Computed values

| Crystal | Method | Segregation energy per defect [eV] | Excess volume [Å] |
|---|---|---|---|
| Σ13(320) iridium grain boundary with silicon replacing the host atom at the large-volume site | PET-MAD (a learned potential) | -0.446 | 0.904 |
| S-doped Mo Σ11(113) GB (tight substitutional site) | PET-MAD (a learned potential) | -2.27 | 0.474 |